Calculated properties

PBEsol predicts that a neutral W vacancy in ZrTiW2Si8 (C222) (24-atom cell) has a density of electronic states g(E) within roughly 0.4 eV on either side of the Fermi level of 0.306 states/eV per atom.
r2SCAN gives the (010) face of monoclinic Pt-Ni compound PtNi₂ (#12) (t_film = 7.3 Å) a magnetization M of 0.71 μB/atom.
r²SCAN+rVV10 predicts that the point defect Cl_Si in hexagonal chromium disilicide (1-in-18 replacement) (remark: doubtful: it includes the strain energy of another functional's geometry) has an energy of substitution of 4.43 eV.
LDA gives orthorhombic titanium niobium silicide (TiNbSi) (#46) a density of electronic states g(E) within roughly 0.4 eV on either side of the Fermi level of 0.666 states/eV per atom.
r2SCAN gives TiMo (Pmmn) an atomic volume of 16.1 A^3/atom.
HSE06 gives the (111) face of cubic Rh-Sn compound Rh₃Sn (#221) (t_film = 9.0 Å) a work function Φ of 4.68 eV.
r2SCAN predicts that the point defect V_Nb× (8-fold site) in tetragonal Nb-W-Rh compound Nb₆WRh (#139) (calculated in a cell of 32 atoms) has a mean outward displacement of first-shell atoms from the defect site of -0.058 Å and a largest displacement of a host atom of 0.061 Å.
HSE06 predicts that the point defect V_S× (site 2 of 5) in a sheet of Sn₄GeS₅Se₅ (calculated in a cell of 30 atoms) has a calculated largest spacing between adjacent energy levels near the Fermi level of 1.568 eV and a calculated electronic gap between occupied and empty levels of 1.568 eV.
PBEsol predicts that the (112̄0) face of hexagonal lithium gold carbide (LiAuC₂) (#187) (t_film = 16.9 Å) has an IP of 5.96 eV.
PBEsol gives the (010) face of monoclinic strontium gallium germanide (Sr₂Ga₂Ge) (#12) (t_film = 8.4 Å) a density of electronic states g(E) within roughly 0.2 eV on either side of the Fermi level of 0.695 states/eV per atom.
r2SCAN predicts that monoclinic strontium uranium copper sulfide (Sr₂UCu₂S₅) (#12) has an atomic volume of 21.8 A^3/atom.
SevenNet-l3i5 (machine-learned potential) gives the point defect As_S (next to 1 Bi and 2 In) in monoclinic InBi₂S₄I (#12) (1-in-24 replacement) an energy of substitution of 1.18 eV.